DFT results

compound & case & theory & remark & result \\
\hline
dangling bond on an N atom bonded to two Si and one Ga, near Si3N4/polar-Al0.25Ga0.75N interfaces & 1.3 Å inside a-Si3N4, from interface 1, the metal face (0001) of Al0.25Ga0.75N against Si3N4 & HSE06 & one site in one model; the carrier is trapped on other atoms nearby; involves a charge at which the stack's own anions bond to each other; this method missed its lab check & transition level above valence band of Al0.25Ga0.75N (+1/0) 1.20 eV; transition level below conduction band of Al0.25Ga0.75N (+1/0) 2.52 eV; transition level above valence band of amorphous Si3N4 (+1/0) 0.52 eV; transition level below conduction band of amorphous Si3N4 (+1/0) 3.92 eV \\
V_N near the Al2O3/Al0.25Ga0.75N(0001) interface & depth 0.9 Å in Al0.25Ga0.75N, interface 2 = N-polar (000-1) Al0.25Ga0.75N meeting Al2O3, 1 Al + 3 Ga nearest neighbours & TASK & one site in one model; a metastable level in HSE06; the defect moves or rebonds away from this site; includes a wider rearrangement of the stack; not converged with the cell's size; the same calculation in HSE06 missed its lab check & transition level above valence band of Al0.25Ga0.75N (+3/+2) 0.51 eV \\
an O vacancy near the interface of SiO2 on the polar faces of Al0.25Ga0.75N & 4.1 Å into the amorphous SiO2 from interface 2, the N face, (000-1), of Al0.25Ga0.75N against SiO2, at a site bonded to 2 Si & HSE06 & one site in one model; a metastable level; this method missed its lab check & transition level above valence band of Al0.25Ga0.75N (+2/+1) 1.22 eV; transition level below conduction band of Al0.25Ga0.75N (+2/+1) 2.50 eV; transition level above valence band of amorphous SiO2 (+2/+1) 2.06 eV; transition level below conduction band of amorphous SiO2 (+2/+1) 5.41 eV; transition level above valence band of Al0.25Ga0.75N (+1/0) 1.03 eV; transition level below conduction band of Al0.25Ga0.75N (+1/0) 2.69 eV \\